Simulation summary

Task: estimate the r²SCAN result for orthorhombic N₆WZr₃ (Cmc2₁).
Answer: ρ_calc 7.19 g/cm^3, formation energy with respect to competing phases -11 meV per atom and energy of cohesion 6.79 eV per atom

Q: What does r2SCAN+rVV10 give for O3-NaCrO2 (R-3m)?
A: The ρ_calc is 4.44 g/cm^3, the formation energy with respect to competing phases is -151 meV per atom and the energy of cohesion is 4.98 eV per atom.

Task: estimate the r²SCAN result for hexagonal C₃Hf₄Pb (P6₃/mmc).
Answer: ρ_calc 13.10 g/cm^3, formation energy with respect to competing phases 3 meV per atom, energy of cohesion 7.31 eV per atom and D(EF) 0.25 per eV per atom

In experiments on BeSiN2 (Pna21), the density is 3.24 g/cm³ (298 K, X-ray).
Task: estimate the SCAN result for orthorhombic BeSiN2 (Pna21).
Answer: ρ_calc 3.26 g/cm^3

Task: estimate the r²SCAN result for rhombohedral magnesium cyanamide (R3̄m).
Answer: ρ_calc 2.47 g/cm^3, formation energy with respect to competing phases -317 meV per atom and energy of cohesion 5.48 eV per atom

Task: estimate the r2SCAN+rVV10 result for cubic CuRh₂Sb (Fm3̄m).
Answer: ρ_calc 11.22 g/cm^3, formation energy with respect to competing phases 23 meV per atom, energy of cohesion 4.95 eV per atom and D(EF) 0.67 per eV per atom

Q: What does r²SCAN give for xenotime terbium phosphate?
A: The ρ_calc is 5.82 g/cm^3 and the formation energy with respect to competing phases is -200 meV per atom.

As measured, AgIn5S8 (spinel, Fd-3m) has a density of 4.85 g/cm³ (experimental, not X-ray).
Task: estimate the r²SCAN result for orthorhombic AgIn₅S₈ (Pmma).
Answer: ρ_calc 4.82 g/cm^3, formation energy with respect to competing phases -22 meV per atom and energy of cohesion 3.47 eV per atom

Task: estimate the r²SCAN result for orthorhombic CaCdPd (Pnma).
Answer: ρ_calc 6.42 g/cm^3, formation energy with respect to competing phases -13 meV per atom, energy of cohesion 3.05 eV per atom and D(EF) 0.40 per eV per atom

In experiments on ZnS (F-43m), the density is 4.1 g/cm³ (zinc blende, average for mineral) and the cohesive energy is 609 kJ/mol (zinc blende).
Task: estimate the r²SCAN result for cubic zinc sulfide.
Answer: ρ_calc 4.13 g/cm^3, formation energy with respect to competing phases -599 meV per atom and energy of cohesion 3.19 eV per atom

Q: What does r²SCAN give for cubic Hf₂N₄Zr (Fd3̄m)?
A: The ρ_calc is 8.97 g/cm^3, the formation energy with respect to competing phases is 18 meV per atom and the energy of cohesion is 7.20 eV per atom.

Task: estimate the r²SCAN result for PbCu16B14PoSe32 (I-4).
Answer: ρ_calc 5.85 g/cm^3, formation energy with respect to competing phases 132 meV per atom and energy of cohesion 3.77 eV per atom

Q: What does r²SCAN give for hexagonal Au₆Si₃Sr₂ (P6̄2m)?
A: The ρ_calc is 10.47 g/cm^3, the formation energy with respect to competing phases is 33 meV per atom, the energy of cohesion is 3.98 eV per atom and the D(EF) is 0.46 per eV per atom.

Q: What does r²SCAN give for CaAuBi (F-43m)?
A: The ρ_calc is 8.99 g/cm^3, the energy of cohesion is 3.41 eV per atom and the D(EF) is 0.094 per eV per atom.

Q: What does r²SCAN give for monoclinic CaF₅Y (C2/c)?
A: The ρ_calc is 4.21 g/cm^3, the formation energy with respect to competing phases is 51 meV per atom and the energy of cohesion is 5.85 eV per atom.

Q: What does r²SCAN give for tetragonal STeZn₂ (I4̄2d)?
A: The ρ_calc is 5.09 g/cm^3, the formation energy with respect to competing phases is 39 meV per atom and the energy of cohesion is 2.78 eV per atom.

Q: What does r²SCAN give for L10 IrMn (P4/mmm)?
A: The ρ_calc is 15.14 g/cm^3, the formation energy with respect to competing phases is -132 meV per atom, the energy of cohesion is 5.65 eV per atom and the D(EF) is 0.47 per eV per atom.

Task: estimate the GGA-PBEsol result for tetragonal S₄Sc₅Si (I4/m).
Answer: ρ_calc 3.59 g/cm^3, formation energy with respect to competing phases 25 meV per atom and D(EF) 0.40 per eV per atom

Q: What does r2SCAN+rVV10 give for Cd3ZnS4 (P-43m)?
A: The ρ_calc is 4.69 g/cm^3 and the energy of cohesion is 3.07 eV per atom.

Q: What does r²SCAN give for orthorhombic Mg₅MnRh₆ (Cmmm)?
A: The ρ_calc is 7.56 g/cm^3, the formation energy with respect to competing phases is -3 meV per atom, the energy of cohesion is 4.18 eV per atom and the D(EF) is 0.46 per eV per atom.

Experimentally, RuSc (Pm-3m) has a density of 7.4 g/cm³ (B2).
Task: estimate the r²SCAN result for B2 RuSc (Pm3̄m).
Answer: ρ_calc 7.45 g/cm^3, formation energy with respect to competing phases -33 meV per atom, energy of cohesion 5.71 eV per atom and D(EF) 0.77 per eV per atom

Task: estimate the OFR2 result for orthorhombic Co₆Fe₅Ga (Immm).
Answer: ρ_calc 8.67 g/cm^3 and D(EF) 0.45 per eV per atom

Q: What does r²SCAN give for Heusler Cu2HfAl (Fm-3m)?
A: The ρ_calc is 9.45 g/cm^3, the formation energy with respect to competing phases is 14 meV per atom, the energy of cohesion is 4.79 eV per atom and the D(EF) is 0.28 per eV per atom.

Q: What does r²SCAN give for monoclinic BaO₄Sr (C2/m)?
A: The ρ_calc is 5.13 g/cm^3, the formation energy with respect to competing phases is 37 meV per atom and the energy of cohesion is 4.59 eV per atom.